DFT results

1. C15H14N2O5W (#4): r2SCAN+rVV10 volume 10.6 Å³ per atom
2. ZrTi2AgC (P4/mmm): r2SCAN nearest neighbours (Ti–C) 2.11 Å, nearest neighbours (Zr–C) 2.25 Å, nearest neighbours (Zr–Ag) 2.98 Å